Calculated properties

- Al1 Ca1 Mg11 (C2/m): r2SCAN interband imaginary permittivity ε″ at 0.5 eV 152, interband imaginary permittivity ε″ at 0.75 eV 87, interband imaginary permittivity ε″ at 1 eV 64, interband imaginary permittivity ε″ at 1.25 eV 50, interband imaginary permittivity ε″ at 1.5 eV 34, interband imaginary permittivity ε″ at 2 eV 14
- B4 Sc1 Ti1 (P6/mmm): r2SCAN interband imaginary permittivity ε″ at 3 eV 13, interband imaginary permittivity ε″ at 5 eV 7.6
- LaCuGa2Si (Imm2): r2SCAN interband imaginary permittivity ε″ at 0.5 eV 66, interband imaginary permittivity ε″ at 0.75 eV 48, interband imaginary permittivity ε″ at 1 eV 39, interband imaginary permittivity ε″ at 1.25 eV 32, interband imaginary permittivity ε″ at 1.5 eV 26, interband imaginary permittivity ε″ at 2 eV 24
- RhPdAuBi (F-43m): r2SCAN interband imaginary permittivity ε″ at 0.5 eV 85, interband imaginary permittivity ε″ at 0.75 eV 34, interband imaginary permittivity ε″ at 1 eV 39, interband imaginary permittivity ε″ at 1.25 eV 21, interband imaginary permittivity ε″ at 1.5 eV 22, interband imaginary permittivity ε″ at 2 eV 18
- Ag2 Mg8 Ru1 (Immm): r2SCAN interband imaginary permittivity ε″ at 3 eV 10, interband imaginary permittivity ε″ at 5 eV 3.0
- Co2 La4 Rh1 (I-42d): r2SCAN interband imaginary permittivity ε″ at 0.5 eV 55, interband imaginary permittivity ε″ at 0.75 eV 55, interband imaginary permittivity ε″ at 1 eV 43, interband imaginary permittivity ε″ at 1.25 eV 42, interband imaginary permittivity ε″ at 1.5 eV 40, interband imaginary permittivity ε″ at 2 eV 28
- CaPt3Sn2 (P6/mmm): r2SCAN interband imaginary permittivity ε″ at 0.5 eV 27, interband imaginary permittivity ε″ at 0.75 eV 28, interband imaginary permittivity ε″ at 1 eV 20, interband imaginary permittivity ε″ at 1.25 eV 23, interband imaginary permittivity ε″ at 1.5 eV 22, interband imaginary permittivity ε″ at 2 eV 15
- Ge1 Ru1 Y2 (Amm2): r2SCAN interband imaginary permittivity ε″ at 3 eV 14, interband imaginary permittivity ε″ at 5 eV 6.2